DFT results

Task: estimate the HSE06, of the electrons alone, at long wavelengths result for rhombohedral CaCN2 (R-3m).
Answer: double refraction 0.454 and real part of the refractive index 1.756

Q: What does r2SCAN, of the electrons alone, at long wavelengths give for orthorhombic Na3PSe2S2 (Fmm2)?
A: The double refraction is 0.082 and the real part of the refractive index is 2.086.